DFT results

Formula; Symmetry; Case; Method; Result
Ru₀.₃₇₅Ta₂.₆₂₅N₅; Cmcm; disordered solid solution; DFT (r2SCAN); mean magnitude of m_s(Ru) inside atomic spheres 0.63 μ_B
Hg0.867V0.133Se; F-43m; random alloy; r2SCAN+rVV10; mean magnitude of m_s(V) inside atomic spheres 2.21 μ_B
Ga₁.₅Fe₀.₅O₃; R-3c; disordered solid solution; r2SCAN+U; "mean magnitude of m_s(Fe) inside atomic spheres 3.94 μ_B; mean magnitude of m_s(O) inside atomic spheres 0.06 μ_B"
Cu₃V₁.₅As₀.₅O₈; P-1; disordered solid solution; DFT (r2SCAN); "mean magnitude of m_s(Cu) inside atomic spheres 0.66 μ_B; mean magnitude of m_s(O) inside atomic spheres 0.05 μ_B"
Gd₂Ti₁.₇₅Sn₀.₂₅O₇; Fd-3m; disordered solid solution; DFT (r2SCAN); mean magnitude of m_s(Gd) inside atomic spheres 6.83 μ_B
LaTiCrAl₂₀; Fd-3m; disordered solid solution; DFT (r2SCAN); mean magnitude of m_s(Cr) inside atomic spheres 1.60 μ_B
Cr₀.₁₂₅Pb₀.₈₇₅S; Fm-3m; disordered solid solution; r2SCAN+rVV10; mean magnitude of m_s(Cr) inside atomic spheres 3.46 μ_B
YV₀.₂₅Ti₀.₇₅O₃; Pnma; disordered solid solution; r2SCAN+U; "mean magnitude of m_s(Ti) inside atomic spheres 0.50 μ_B; mean magnitude of m_s(V) inside atomic spheres 2.05 μ_B"